Simulation summary

Crystal; Space group; Method; Computed smallest direct gap [eV]; Computed E_gap with SO coupling [eV]
Nb₃SI₆Br; P3m1; r2SCAN+rVV10; 0.66; 0.59